Task: estimate the DD-r2SCAN result for tin-site magnesium in rutile SnO2 (space group #136) (total magnetic moment 3 μB for q = +1 and 2 μB for q = 0) (remark: the same atoms are lower as another defect; the spin is unsure).
Answer: transition level ε(+1/0) measured from the VBM 1.10 eV and transition level ε(+1/0) measured down from the CBM 2.89 eV

Q: What does r2SCAN with HSE06 band edges give for interstitial Ni in α-quartz GeO2 (space group P3121) (remark: a lower state may be missing; less sure for a partly filled d or f shell; a charge may not be stable; an unsure finite-size correction; the carriers may be the host's own; the host's gap may be too narrow)?
A: The transition level ε(+3/+2) measured from the VBM is 0.13 eV and the transition level ε(+3/+2) measured down from the CBM is 5.36 eV.

Q: What does HSE06 hybrid DFT give for zirconium-site yttrium in m-ZrO2 (total magnetic moment 1 μB for q = 0 and 0 μB for q = -1) (remark: the same atoms are lower as another defect; the host itself traps this carrier about as well)?
A: The transition level ε(0/-1) measured from the VBM is 0.52 eV and the transition level ε(0/-1) measured down from the CBM is 4.77 eV.

Q: What does r2SCAN+rVV10 on r2SCAN geometries give for an additional Sb atom in organosilicate glass (SiCOH) containing one CH3 group for every three Si (energetically preferred site of each cell, arithmetic mean over cells) (remark: not checked against measurements; the glass is a bond-switching model)?
A: The transition level ε(+2/+1) measured from the VBM is 0.59 eV, the transition level ε(+1/0) measured from the VBM is 2.45 eV and the transition level ε(0/-1) measured from the VBM is 4.84 eV.

Q: What does DD-r2SCAN give for the phosphorus-vacancy pair (P_{Si}–V_{Si}) in low quartz (SiO2) (total magnetic moment 1 μB for q = -2 and 0 μB for q = -3, metastable configuration at q = -2) (remark: one charge is never the lowest (negative U); an unsure charge correction)?
A: The transition level ε(-2/-3) measured from the VBM is 6.79 eV and the transition level ε(-2/-3) measured down from the CBM is 3.79 eV.

Q: What does r2SCAN+rVV10 with HSE06 band edges + a polaron self-interaction correction give for Cd on Ge's site in cristobalite-like GeSe2 (space group I-42d) (remark: may be too deep; a charge may not be stable)?
A: The transition level ε(0/-1) measured from the VBM is 0.95 eV, the transition level ε(0/-1) measured down from the CBM is 1.43 eV, the transition level ε(-1/-2) measured from the VBM is 1.02 eV and the transition level ε(-1/-2) measured down from the CBM is 1.36 eV.

Task: estimate the HSE06 hybrid DFT result for barium-site rhodium in rhombohedral BaTiO3 (space group #160) (remark: less sure for a partly filled d or f shell; the host's gap is unsure).
Answer: transition level ε(+3/+2) measured from the VBM 0.46 eV, transition level ε(+3/+2) measured down from the CBM 3.70 eV, transition level ε(+2/+1) measured from the VBM 0.92 eV, transition level ε(+2/+1) measured down from the CBM 3.23 eV, transition level ε(+1/0) measured from the VBM 2.38 eV and transition level ε(+1/0) measured down from the CBM 1.78 eV

Q: What does HSE06 hybrid DFT give for lanthanum-site tin in A-La2O3 (total magnetic moment 0 μB for q = +1 and 1 μB for q = 0, metastable configuration at q = 0) (remark: one charge is never the lowest (negative U))?
A: The transition level ε(+1/0) measured from the VBM is 3.51 eV and the transition level ε(+1/0) measured down from the CBM is 1.73 eV.

Q: What does rev-vdW-DF2 give for Ga-for-Mo substitution in a freestanding 2H-phase MoTe2 monolayer (remark: such values missed their lab check)?
A: The transition level ε(-1/-2) measured from the VBM is 1.26 eV, the transition level ε(-1/-2) measured down from the CBM is -0.15 eV and the vacuum-referenced (-1/-2) charge transition level is -3.82 eV.

Task: estimate the HISS result for titanium-site cobalt in anatase TiO2 (total magnetic moment 3 μB for q = 0 and 4 μB for q = -1, metastable configuration at q = 0) (remark: the same atoms are lower as another defect; the host itself traps this carrier about as well; this method missed its lab check).
Answer: transition level ε(0/-1) measured from the VBM 1.00 eV and transition level ε(0/-1) measured down from the CBM 3.47 eV

Task: estimate the DD-PBE0 on r2SCAN geometries result for an extra Rh atom in organosilicate glass (SiCOH) with CH2 as a quarter of its bridges (mean over cells' lowest sites) (remark: not checked against measurements; the glass is a bond-switching model; this method may prefer other sites).
Answer: transition level ε(+3/+2) measured from the VBM 0.30 eV, transition level ε(+2/+1) measured from the VBM 1.62 eV and transition level ε(+1/0) measured from the VBM 4.25 eV

Task: estimate the HSE06 hybrid DFT result for Rh on Pb's site in Pb2ZrTiO6 (space group R3m) (on the 3a site with 9 O neighbours at a mean 2.77 Å) (remark: less sure for a partly filled d or f shell; the host's gap is unsure).
Answer: transition level ε(+1/0) measured from the VBM 1.30 eV, transition level ε(+1/0) measured down from the CBM 2.62 eV, transition level ε(0/-1) measured from the VBM 1.87 eV and transition level ε(0/-1) measured down from the CBM 2.05 eV

Q: What does r2SCAN meta-GGA give for silicon-site vanadium next to a silicon vacancy in 4H-SiC (lowest-energy structure taken separately for each charge) (remark: the spin is unsure; not checked against measurements)?
A: The transition level ε(-1/-2) measured from the VBM is 2.03 eV, the linear pressure coefficient of ε(-1/-2) − E_VBM is 0 meV/GPa and the shift per unit pressure of the (-1/-2) trap depth measured from the conduction band edge, EC − ET is 2 meV/GPa.

Q: What does HSE06 hybrid DFT give for magnesium-site niobium in Mg3CdTe4 (space group #215) (chemically ordered alloy) (remark: spin-orbit coupling matters here, and is left out; less sure for a partly filled d or f shell; the host's gap may be too narrow)?
A: The transition level ε(+1/0) measured from the VBM is 1.87 eV and the transition level ε(+1/0) measured down from the CBM is 0.88 eV.

Task: estimate the DD-r2SCAN result for Hf on Al's site next to interstitial H in alpha-Al2O3 (space group R-3c) (net spin 0 μB at charge 0 and 1 μB at charge -1).
Answer: transition level ε(0/-1) measured from the VBM 8.60 eV and transition level ε(0/-1) measured down from the CBM 1.55 eV

Task: estimate the r2SCAN meta-GGA result for boron-site manganese in cubic BAs (space group #216) (total magnetic moment 3 μB for q = +1 and 4 μB for q = 0) (remark: may be a broken-symmetry spin state; this method missed its lab check).
Answer: transition level ε(+1/0) measured from the VBM 0.04 eV and transition level ε(+1/0) measured down from the CBM 1.34 eV

Task: estimate the HISS result for a boron-on-nitrogen antisite in h-BN (space group #194) (total magnetic moment 0 μB for q = 0 and 1 μB for q = -1) (remark: this method missed its lab check).
Answer: transition level ε(0/-1) measured from the VBM 3.91 eV and transition level ε(0/-1) measured down from the CBM 2.35 eV

Q: What does G0W0@r2SCAN + r2SCAN relaxation energies give for arsenic-site boron in InAl3As4 (space group #215) (chemically ordered alloy) (remark: not converged with the cell's size; not checked against measurements)?
A: The transition level ε(-1/-2) measured from the VBM is 0.84 eV.

Q: What does PBEsol on r2SCAN geometries give for interstitially incorporated Ir in amorphous Si4O5N2 (energetically preferred site of each cell, arithmetic mean over cells) (remark: not checked against measurements; a learned potential made the glass)?
A: The transition level ε(0/-1) measured from the VBM is 2.24 eV.

Q: What does HSE06 hybrid DFT give for the zinc-hydrogen pair (Zn_{Cu}–H_{i}) in cuprite Cu2O (lowest-energy structure taken separately for each charge) (remark: one charge would lose its carrier to a band; not checked against measurements)?
A: The transition level ε(0/-1) measured from the VBM is 2.14 eV, the linear pressure coefficient of ε(0/-1) − E_VBM is -46 meV/GPa and the shift per unit pressure of the (0/-1) trap depth measured from the conduction band edge, EC − ET is 69 meV/GPa.

Task: estimate the HSE06 hybrid DFT result for Nb substitutional at the Zr site of freestanding single-layer 1T-ZrSe2 (remark: depends on the cell's size; such values missed their lab check).
Answer: transition level ε(0/-1) measured from the VBM 0.96 eV, transition level ε(0/-1) measured down from the CBM 0.24 eV and vacuum-referenced (0/-1) charge transition level -5.21 eV

Task: estimate the HISS result for Bi on Si's site next to Se on Si's site in diamond cubic Si (space group Fd-3m) (net spin 0 μB at charge +1 and 1 μB at charge 0) (remark: it has rearranged away from the named sites; this method missed its lab check).
Answer: transition level ε(+1/0) measured from the VBM 1.29 eV and transition level ε(+1/0) measured down from the CBM 0.13 eV

Task: estimate the HSE06 + a hydrogenic model with r2SCAN's band mass result for Si on Ga's site in GaAl3P4 (space group P-43m) (an ordered alloy) (remark: this method missed its lab check).
Answer: transition level ε(+1/0) measured from the VBM 2.16 eV and transition level ε(+1/0) measured down from the CBM 0.15 eV

Task: estimate the r2SCAN meta-GGA result for the fluorine-yttrium pair (F_{O}–Y_{Hf}) in monoclinic HfO2 (lowest-energy structure taken separately for each charge) (remark: one charge would lose its carrier to a band; not checked against measurements).
Answer: transition level ε(0/-1) measured from the VBM 4.79 eV, linear pressure coefficient of ε(0/-1) − E_VBM 19 meV/GPa and shift per unit pressure of the (0/-1) trap depth measured from the conduction band edge, EC − ET -14 meV/GPa

Q: What does HSE06 hybrid DFT give for molybdenum in an interstitial position in rhombohedral LaAlO3 (space group #167) (remark: a lower state may be missing; less sure for a partly filled d or f shell; r2SCAN misplaces the host's 4f levels; the host's gap may be too narrow; this method missed its lab check)?
A: The transition level ε(+2/+1) measured from the VBM is 3.10 eV, the transition level ε(+2/+1) measured down from the CBM is 2.38 eV, the transition level ε(+1/0) measured from the VBM is 3.78 eV, the transition level ε(+1/0) measured down from the CBM is 1.70 eV, the transition level ε(0/-1) measured from the VBM is 4.71 eV and the transition level ε(0/-1) measured down from the CBM is 0.77 eV.

Task: estimate the HSE06 hybrid DFT result for Li on Al's site in wurtzite AlN (space group P63mc) (net spin 2 μB at charge 0 and 1 μB at charge -1).
Answer: transition level ε(0/-1) measured from the VBM 1.09 eV and transition level ε(0/-1) measured down from the CBM 4.50 eV

Task: estimate the HSE06 on r2SCAN geometries result for a single Ir interstitial in silicon-rich amorphous SiN:H with 13% H content (energetically preferred site of each cell, arithmetic mean over cells) (remark: not checked against measurements; the glass is a bond-switching model; a charge between them is left out, as it didn't stay on the guest).
Answer: transition level ε(+3/+1) measured from the VBM 0.24 eV

Q: What does HSE06 hybrid DFT give for silicon-site molybdenum in Si2CN4 (space group #41) (remark: less sure for a partly filled d or f shell; the carriers may be the host's own; a charge may not be stable; the host's gap may be too narrow)?
A: The transition level ε(-1/-2) measured from the VBM is 4.92 eV and the transition level ε(-1/-2) measured down from the CBM is 0.86 eV.

Task: estimate the PBEsol on r2SCAN geometries result for an additional Ag atom in F-doped silica glass (SiOF) with 7% F (energetically preferred site of each cell, arithmetic mean over cells) (remark: not checked against measurements; the glass is a bond-switching model).
Answer: transition level ε(+1/0) measured from the VBM 3.78 eV and transition level ε(0/-1) measured from the VBM 4.61 eV

Q: What does r2SCAN+rVV10 + SOC give for free-standing GaSe monolayer with As at the Ga site (remark: an unsure charge correction; such values missed their lab check)?
A: The transition level ε(-1/-2) measured from the VBM is 2.57 eV, the transition level ε(-1/-2) measured down from the CBM is 0.00 eV and the vacuum-referenced (-1/-2) charge transition level is -3.49 eV.

Task: estimate the DD-RSH-CAM result for argon in an interstitial position in B4C (space group #8) (remark: the carriers may be the host's own; a lower state may be missing; the guest may have taken a host atom's site; this method missed its lab check).
Answer: transition level ε(+2/0) measured from the VBM 1.59 eV, transition level ε(+2/0) measured down from the CBM 2.43 eV, transition level ε(0/-2) measured from the VBM 3.07 eV and transition level ε(0/-2) measured down from the CBM 0.94 eV

Q: What does HSE06 hybrid DFT give for gallium-site zinc in beta-Ga2O3 (space group #12) (4-fold O-coordinated Ga site, mean distance 1.84 Å, total magnetic moment 1 μB for q = 0 and 0 μB for q = -1, metastable configuration for q = -1)?
A: The transition level ε(0/-1) measured from the VBM is 1.01 eV and the transition level ε(0/-1) measured down from the CBM is 3.20 eV.
In experiments on Ga2O3 (β, C2/m), the defect level above the valence band is 0.79 eV (film, for Zn, deep acceptor, Zn on Ga site, Mg-Zn co-doped, optical absorption).